DFT results

AlP/GaP on GaAs0.125P0.875(001)
functional: HSE06+SOC
CBO (GaP relative to AlP): 0.536 eV
VBO (AlP relative to GaP): -0.632 eV
calculated bandgap of AlP: 2.248 eV
calculated bandgap of GaP: 2.152 eV
experiment: the interface of AlP with GaP (zincblende): valence band offset 0.55 eV (GaP's edge is the higher)

Al₀.₈₇₅Ga₀.₁₂₅As₀.₈₇₅Sb₀.₁₂₅/GaAs heterojunction on a (001) GaAs substrate
functional: HSE06+SOC
CBO (GaAs relative to Al₀.₈₇₅Ga₀.₁₂₅As₀.₈₇₅Sb₀.₁₂₅): -0.081 eV
VBO (Al₀.₈₇₅Ga₀.₁₂₅As₀.₈₇₅Sb₀.₁₂₅ relative to GaAs): -0.236 eV
calculated bandgap of Al₀.₈₇₅Ga₀.₁₂₅As₀.₈₇₅Sb₀.₁₂₅: 1.621 eV
calculated bandgap of GaAs: 1.304 eV

β-Al₁.₂₅In₀.₂₅Ga₀.₅O₃/β-Ga₁.₇₅In₀.₂₅O₃ heterojunction on a (010) β-Ga₂O₃ substrate
functional: a dielectric-dependent hybrid+SOC
CBO (β-Ga1.75In0.25O3 relative to β-Al1.25In0.25Ga0.5O3): -0.971 eV
calculated bandgap of β-Al₁.₂₅In₀.₂₅Ga₀.₅O₃: 5.919 eV
calculated bandgap of β-Ga1.75In0.25O3: 4.846 eV

PbTiO3/KTa0.75Nb0.25O3 on PbTiO3(001)
functional: a dielectric-dependent hybrid+SOC
remark: this method failed a lab check: barrier for electrons
CBO (KTa₀.₇₅Nb₀.₂₅O₃ relative to PbTiO₃): -0.115 eV

YLuO₃/KNbO₃ heterojunction on a (001) KNb₀.₇₅Sb₀.₂₅O₃ substrate
functional: a dielectric-dependent hybrid+SOC
remark: this method failed a lab check: barrier for electrons
CBO (KNbO₃ relative to YLuO₃): -3.638 eV

Ga0.9375Al0.0625P/Ga0.3125Al0.6875P heterojunction on a (001) Ga0.3125Al0.6875P substrate
functional: HSE06+SOC
CBO (Ga0.3125Al0.6875P relative to Ga0.9375Al0.0625P): -0.332 eV
VBO (Ga0.9375Al0.0625P relative to Ga0.3125Al0.6875P): 0.385 eV
calculated bandgap of Ga0.9375Al0.0625P: 2.185 eV
calculated bandgap of Ga0.3125Al0.6875P: 2.237 eV

In₀.₁₂₅Al₀.₃₇₅Ga₀.₅N/GaN heterojunction on a (0001) GaN substrate
functional: HSE06+SOC
CBO (GaN relative to In₀.₁₂₅Al₀.₃₇₅Ga₀.₅N): -0.049 eV
calculated bandgap of GaN: 3.223 eV

In0.25Ga0.75P/Al0.8125Ga0.1875As0.3125P0.6875 on AlAs0.6875P0.3125(001)
functional: HSE06+SOC
CBO (Al₀.₈₁₂₅Ga₀.₁₈₇₅As₀.₃₁₂₅P₀.₆₈₇₅ relative to In₀.₂₅Ga₀.₇₅P): -0.368 eV
VBO (In₀.₂₅Ga₀.₇₅P relative to Al₀.₈₁₂₅Ga₀.₁₈₇₅As₀.₃₁₂₅P₀.₆₈₇₅): 0.275 eV
calculated bandgap of In₀.₂₅Ga₀.₇₅P: 2.051 eV
calculated bandgap of Al₀.₈₁₂₅Ga₀.₁₈₇₅As₀.₃₁₂₅P₀.₆₈₇₅: 1.958 eV

Cd₀.₅Mg₀.₅S₀.₄₃₇₅Se₀.₅₆₂₅/Cd₀.₆₈₇₅Zn₀.₃₁₂₅Se heterojunction on a (001) InP substrate
functional: HSE06+SOC
CBO (Cd0.6875Zn0.3125Se relative to Cd0.5Mg0.5S0.4375Se0.5625): -0.405 eV
VBO (Cd0.5Mg0.5S0.4375Se0.5625 relative to Cd0.6875Zn0.3125Se): -0.648 eV
calculated bandgap of Cd₀.₅Mg₀.₅S₀.₄₃₇₅Se₀.₅₆₂₅: 2.609 eV
calculated bandgap of Cd0.6875Zn0.3125Se: 1.556 eV

Ga0.375Al0.625N/Ga0.0625Al0.9375N heterojunction on a (101̄0) Ga0.0625Al0.9375N substrate
functional: HSE06+SOC
CBO (Ga0.0625Al0.9375N relative to Ga0.375Al0.625N): 0.427 eV
calculated bandgap of Ga0.375Al0.625N: 4.694 eV
calculated bandgap of Ga0.0625Al0.9375N: 5.442 eV

β-AlGa₀.₇₅In₀.₂₅O₃/β-AlGaO₃ heterojunction on a (010) β-Ga₂O₃ substrate
functional: a dielectric-dependent hybrid+SOC
CBO (β-AlGaO3 relative to β-AlGa0.75In0.25O3): 0.453 eV
calculated bandgap of β-AlGa0.75In0.25O3: 5.733 eV
calculated bandgap of β-AlGaO₃: 6.116 eV

Ga₀.₈₁₂₅Al₀.₁₈₇₅Sb/GaSb heterojunction on a (001) GaSb substrate
functional: HSE06+SOC
CBO (GaSb relative to Ga0.8125Al0.1875Sb): -0.127 eV
VBO (Ga0.8125Al0.1875Sb relative to GaSb): -0.084 eV
calculated bandgap of Ga0.8125Al0.1875Sb: 0.800 eV
calculated bandgap of GaSb: 0.589 eV

ZnSe0.6875S0.3125/ZnSe0.125S0.875 heterojunction on a (001) ZnSe0.6875S0.3125 substrate
functional: HSE06+SOC
CBO (ZnSe0.125S0.875 relative to ZnSe0.6875S0.3125): 0.103 eV
VBO (ZnSe0.6875S0.3125 relative to ZnSe0.125S0.875): 0.298 eV
calculated bandgap of ZnSe0.6875S0.3125: 2.560 eV
calculated bandgap of ZnSe0.125S0.875: 2.962 eV

LaSc₀.₅Al₀.₅O₃/SrGeO₃ heterojunction on a (001) SrTiO₃ substrate
functional: a dielectric-dependent hybrid+SOC
remark: this method failed a lab check: barrier for electrons
CBO (SrGeO3 relative to LaSc0.5Al0.5O3): -4.185 eV

Al₀.₅₆₂₅In₀.₄₃₇₅As/InP₀.₈₁₂₅As₀.₁₈₇₅ heterojunction on a (001) InP substrate
functional: HSE06+SOC
CBO (InP0.8125As0.1875 relative to Al0.5625In0.4375As): -0.404 eV
VBO (Al0.5625In0.4375As relative to InP0.8125As0.1875): 0.043 eV
calculated bandgap of Al0.5625In0.4375As: 1.528 eV
calculated bandgap of InP0.8125As0.1875: 1.166 eV

In₀.₃₁₂₅Ga₀.₆₈₇₅As₀.₂₅Sb₀.₇₅/GaSb heterojunction on a (001) GaSb substrate
functional: HSE06+SOC
CBO (GaSb relative to In₀.₃₁₂₅Ga₀.₆₈₇₅As₀.₂₅Sb₀.₇₅): 0.351 eV
VBO (In₀.₃₁₂₅Ga₀.₆₈₇₅As₀.₂₅Sb₀.₇₅ relative to GaSb): -0.075 eV
calculated bandgap of In₀.₃₁₂₅Ga₀.₆₈₇₅As₀.₂₅Sb₀.₇₅: 0.313 eV
calculated bandgap of GaSb: 0.589 eV

In₀.₆₈₇₅Al₀.₀₆₂₅Ga₀.₂₅As/InP heterojunction on a (110) InP substrate
functional: HSE06+SOC
CBO (InP relative to In₀.₆₈₇₅Al₀.₀₆₂₅Ga₀.₂₅As): 0.278 eV
VBO (In₀.₆₈₇₅Al₀.₀₆₂₅Ga₀.₂₅As relative to InP): 0.475 eV
calculated bandgap of In₀.₆₈₇₅Al₀.₀₆₂₅Ga₀.₂₅As: 0.631 eV
calculated bandgap of InP: 1.384 eV

Ge₀.₈₇₅Si₀.₁₂₅/Ge₀.₁₂₅Si₀.₈₇₅ heterojunction on a (001) Si substrate
functional: HSE06+SOC
CBO (Ge0.125Si0.875 relative to Ge0.875Si0.125): -0.299 eV
VBO (Ge0.875Si0.125 relative to Ge0.125Si0.875): 0.786 eV
calculated bandgap of Ge0.875Si0.125: 0.534 eV
calculated bandgap of Ge0.125Si0.875: 1.022 eV

ZnSe₀.₉₃₇₅S₀.₀₆₂₅/Cd₀.₅₆₂₅Zn₀.₄₃₇₅S heterojunction on a (001) GaAs substrate
functional: HSE06+SOC
CBO (Cd0.5625Zn0.4375S relative to ZnSe0.9375S0.0625): -0.457 eV
VBO (ZnSe0.9375S0.0625 relative to Cd0.5625Zn0.4375S): 0.627 eV
calculated bandgap of ZnSe0.9375S0.0625: 2.340 eV
calculated bandgap of Cd0.5625Zn0.4375S: 2.510 eV

Ca₀.₅Pb₀.₅Zr₀.₇₅Ti₀.₂₅O₃/Pb₀.₅Ba₀.₅SnO₃ heterojunction on a (001) PbHf₀.₇₅Sn₀.₂₅O₃ substrate
functional: a dielectric-dependent hybrid+SOC
remark: this method failed a lab check: barrier for electrons
CBO (Pb0.5Ba0.5SnO3 relative to Ca0.5Pb0.5Zr0.75Ti0.25O3): -1.287 eV

Si₀.₆₅₆₂₅Ge₀.₂₈₁₂₅Sn₀.₀₆₂₅/Ge₀.₅Si₀.₅ heterojunction on a (110) Ge substrate
functional: HSE06+SOC
CBO (Ge0.5Si0.5 relative to Si0.65625Ge0.28125Sn0.0625): 0.068 eV
VBO (Si0.65625Ge0.28125Sn0.0625 relative to Ge0.5Si0.5): -0.056 eV
calculated bandgap of Si₀.₆₅₆₂₅Ge₀.₂₈₁₂₅Sn₀.₀₆₂₅: 0.882 eV
calculated bandgap of Ge0.5Si0.5: 0.893 eV

Al₀.₈₁₂₅In₀.₁₈₇₅N/Ga₀.₉₃₇₅Al₀.₀₆₂₅N heterojunction on a (0001) ZnO substrate
functional: HSE06+SOC
CBO (Ga0.9375Al0.0625N relative to Al0.8125In0.1875N): -0.325 eV
calculated bandgap of Al0.8125In0.1875N: 3.665 eV
calculated bandgap of Ga0.9375Al0.0625N: 3.141 eV

β-AlGaO₃/β-Al₁.₂₅In₀.₅Ga₀.₂₅O₃ heterojunction on a (010) β-Ga₂O₃ substrate
functional: a dielectric-dependent hybrid+SOC
CBO (β-Al₁.₂₅In₀.₅Ga₀.₂₅O₃ relative to β-AlGaO₃): -0.681 eV
calculated bandgap of β-AlGaO₃: 6.116 eV
calculated bandgap of β-Al₁.₂₅In₀.₅Ga₀.₂₅O₃: 5.590 eV

LaScO₃/Na₀.₅K₀.₅TaO₃ heterojunction on a (001) LaScO₃ substrate
functional: a dielectric-dependent hybrid+SOC
remark: this method failed a lab check: barrier for electrons
CBO (Na0.5K0.5TaO3 relative to LaScO3): -2.407 eV